| compound | symmetry | method | C$_{44}$ [GPa] | VRH Poisson's ratio | speed of sound (longitudinal, polycrystalline) [km/s] | v$_{t}$ (polycrystal) [km/s] | Debye temperature from elastic wave velocities [K] |
|---|---|---|---|---|---|---|---|
| Ir$_{4}$ZnGa$_{3}$ | #123 | PET-MAD-S 1.6 (machine-learned potential) | 97.59 | 0.298 | 4.698 | 2.519 | 350.3 |